| Formula | Space group | System | Functional | Remark | Result |
|---|---|---|---|---|---|
| a-SiO2 (4.1 OH/nm²) | - | reaction O-[C3H9Si]* + HfCp(OMe)3 → O-Hf(C5H5)(OMe)2* + [C3H9Si]OMe (HfCp(OMe)3 = (cyclopentadienyl)trimethoxohafnium) at a full inhibitor layer of (dimethylamino)trimethylsilane (bound by SiMe3(NMe2) + H* → SiC3H9* + C2H7N; 2.8 per nm²), less one molecule per cell,, simulation cell cross-section 1.45 nm² | r2SCAN+rVV10 | not checked against measurements; one patch of a glass that a learned potential made; the slab has a lower form | reaction energy from the separated reactants to the adsorbed products -0.14 eV |
| an isolated pair of neutral Kr and Nb atoms | - | lowest electronic state found, relative to the separate atoms | scalar-relativistic MP2 | not checked against measurements | interatomic potential at 1.5 Å 27.23 eV; interatomic potential at 1.6 Å 18.52 eV; interatomic potential at 1.8 Å 8.454 eV; interatomic potential at 2 Å 3.576 eV; interatomic potential at 2.2 Å 1.371 eV; interatomic potential at 2.4 Å 0.439 eV |
| silicon-I | - | point defect Ni_Si, charge -2, spin 1, about C3v symmetry, nucleus: Si with 4 Si at 2.33 to 2.36 Å, 3.75 Å from the atom with the most spin, mean of 3 alike | DD-PBE0 on HSE06 geometries | the isotropic part lacks core polarization | isotropic part of the ²⁹Si hyperfine tensor -10.7 MHz; b(²⁹Si) (A∥ = a + 2b) -1.50 MHz |
| Ir(111) with one fcc-bound O atom per four top-layer Ir atoms (2×2 periodicity) | - | surface Ir atom (bonded to 9 Ir, and to Cl of the adsorbate; 1.2 Å below the adsorbate-free surface's top heavy atom; one of 2 alike) beside intact adsorbed BCl3, adsorption density 0.98 nm⁻² | r2SCAN ΔSCF on r2SCAN+rVV10 geometries | its lab check passed, but had no case like this; partly dissociated, with a bond stretched by over 18%; a bond of the surface opens | iridium 4f7/2 electron binding energy below the Fermi level after calibration against a single experimental peak 60.50 eV; Ir 4f7/2 CLS relative to the substrate component -0.31 eV; initial-state part of BE(Ir 4f7/2) − BE(substrate Ir 4f7/2) -0.36 eV; final-state contribution to the Ir 4f7/2 core-level shift relative to the substrate peak 0.05 eV |
| Si(Hf) substitutional point defect at the 180° domain wall with (100) wall plane in FE orthorhombic Pca2_1 HfO2 | - | tetragonal mode in phase across the wall, in-register polar layers, 0 charge state, defect position (0, 0, 0) in nonpolar parent cell units, one defect every 51 Å² of wall | r2SCAN on r2SCAN+rVV10 geometries | not checked against measurements | absolute difference in defect energy between the two domains 0.007 eV |
| Al/Ta co-substituted rutile TiO2 (1 Al and 1 Ta per 8 f.u., each replacing one Ti) | - | most stable configuration found, (101)-oriented film pseudomorphic on RuO2, P1 symmetry, axes of the ideal rutile cell | PBEsol | not checked against measurements; for one orientation of the dopants | unit-cell dimension a 4.611 Å; lattice parameter b 4.466 Å; c 2.961 Å; cell volume per formula unit 30.49 Å³; maximum deviation of the cell angles from 90° 1.1 degrees |
| Al3 Zr4 | P6/mmm | - | r2SCAN | not checked against measurements | Zr s contribution to the projected density of states at the Fermi level 4 %; percentage Zr p character of the projected density of states at the Fermi level 3 %; Zr d-orbital share of the PDOS at EF 77 %; Al s contribution to the projected density of states at the Fermi level 1 %; percentage Al p character of the projected density of states at the Fermi level 14 %; Al d-orbital share of the PDOS at EF 1 % |
| MgSiO3 glass | - | reaction Si-O + H2O → Si-OH + H-O of one molecule with one Si-O bond, attack on Si in one SiO4 unit, breaking a representative 1.61 Å bond to O with 1 Si and 3 Mg neighbors at 82°, 99° and 113° to that bond | r2SCAN+rVV10 | a learned potential made the glass; other bonds change too; the attacked bond doesn't fully break | ZPE correction to the TS energy (relative to the gas-phase molecule and the empty glass) 0.03 eV; ZPE-corrected minus uncorrected reaction energy (both measured from the free gas and the empty glass) 0.13 eV |
| gaseous AsH2(vinyl) | - | name: vinylarsine | CCSD(T)//ωB97X-D3(BJ) | not checked against measurements | vertical ionisation energy (VIE) 9.76 eV; IE_ad 8.86 eV |
| tungsten replacing one molybdenum atom 0.1 Å below the tetragonal MoSi2(110) surface terminated by molybdenum and silicon | - | - | r2SCAN+rVV10 on rescaled rev-vdW-DF2 geometries | the same calculation in rev-vdW-DF2 missed its lab check on pure metals | substitution energy of W for Mo relative to bulk W and bulk Mo 0.67 eV; energy of the impurity at this site relative to the same kind of site 4.6 Å deep (negative means more stable here) 0.21 eV |
| clean (111) surface of copper | - | one impact of a neutral 5 eV O atom, impact along the surface normal, target point offset 0.1 Å from the highest Cu, initial lateral distances 0.10 Å to top Cu and 1.36 Å to subsurface Cu (2.1 Å deep), substrate temperature 0 K, at the time of maximum force on the incident particle | r2SCAN+rVV10 on r2SCAN geometries | not checked against measurements; one trajectory, not a mean | P.E. w.r.t. the resting slab and a non-interacting projectile 3.74 eV |
| clean molybdenum (110) surface | - | trimethylaluminium adsorbed, simulation cell cross-section 1.12 nm² | transition-state theory on optB88-vdW//r2SCAN+rVV10 | not checked against measurements; a lower, reacted state exists | Arrhenius activation energy for molecular desorption (250 °C) 1.74 eV; log10 of the molecular desorption rate constant in s⁻¹ at 150 °C -1.2; log10 of the molecular desorption rate constant in s⁻¹ at 250 °C 2.8; log10 of the molecular desorption rate constant in s⁻¹ at 350 °C 5.5; log10 of the molecular desorption rate constant in s⁻¹ at 450 °C 7.4 |